Within GGA-PBEsol, a neutral Vac$_{Si}$ center (site 5 of 9) in Ge$_{5}$Si$_{9}$ (R3m, #160) (42-atom cell) is found to have a mean outward shift of the defect site's first shell of neighbours of -0.366 Å and a largest shift of a host atom of 0.417 Å.

Within GGA-PBE, the NiTi$_{2}$ (111) surface (Fm$\bar{3}$m, #225) (6.7 Å film) is found to have a density of states within about 0.2 eV of the Fermi level of 1.942 states/eV per atom.

Within GGA-PBE, the lanthanum lutetium oxide (100) surface (P2$_{1}$/m, #11) (11.9 Å film) is found to have an electron affinity of 2.0 eV.

YPtCd (I4mm, #107) was studied in GGA-PBEsol, where its bulk modulus equals 102 GPa.

Within GGA-PBE, a neutral Vac$_{O}$ center (next to 3 Hf and 1 Zr) in Hf$_{2}$ZrTiO$_{8}$ (Pm, #6) (24-atom cell, from the pure elements) (remark: doubtful: it includes the strain energy of another functional's geometry) is found to have a formation energy of 6.1 eV.

the Zr$_{2}$CN (110) surface (P4/mmm, #123) (9.3 Å film) was studied in RPBE (remark: doubtful: it includes the strain energy of another functional's geometry), where its surface energy equals 1.2 J/m².

Within r²SCAN+D3(BJ), a neutral Vac$_{Se}$ center (next to 3 Sn) in SnGeSe$_{4}$ (P$\bar{3}$m1, #164) (24-atom cell) is found to have a mean outward shift of the defect site's first shell of neighbours of 0.010 Å and a largest shift of a host atom of 0.522 Å.

Within r²SCAN, the (11-20) surface of Cd3S2Se (P-3m1) (3.9 Å film) is found to have an electron affinity of 4.2 eV.